DFT results

| Formula | Space group | Method | Formation energy per atom [eV per atom] |
|---|---|---|---|
| SrAgIn | P-62m | DFT (r2SCAN) | -0.42 |